With HSE06, we obtain for substitutional F at the O site in amorphous InGaZnO4 (mean over sites) (remark: a learned potential made the glass; not checked against measurements; some of the neutral vacancies are shallow in r2SCAN, and may ionise in a larger cell) a Fermi level, counted upwards from the conduction band minimum, at which the ion takes two electrons and parts into a neutral O vacancy and a distant ion (charge +1) of 0.57 eV.